DFT results

When potassium hexafluorotantalate(V) [Fm-3m, cubic] is calculated with r2SCAN (remark: doubtful), the effective mass of electrons is 7.93 m0.
When Zr2InN [R3m] is calculated with PBEsol, the θD^el is 429.6 K.
When AgIrCaBaN [Imma, orthorhombic] (+0.5% biaxial strain parallel to (001)) is calculated with PET-OMat-S (machine-learned potential), the cell volume per atom is 23.2 Å3/atom.
When SrO4 [C2/c] is calculated with HSE06, the VRH shear modulus G is 20.18 GPa, the Young's modulus (Voigt–Reuss–Hill average) is 54.68 GPa, the max. Γ phonon freq. (computed cell) is 1349 1/cm, the Hill-averaged Poisson ratio is 0.355, the aggregate compressional wave velocity VP is 4.782 km s⁻¹ and the aggregate shear-wave velocity VS is 2.269 km s⁻¹.